Calculated properties

| compound | symmetry | functional | energy above hull [meV/atom] | cohesive energy [eV/atom] | density [g/cm³] | formation energy with spin-orbit coupling [eV/atom] |
|---|---|---|---|---|---|---|
| O5Pb2W | No. 12 | DFT (r2SCAN) | 5 | 5.35 | 7.98 | -1.791 |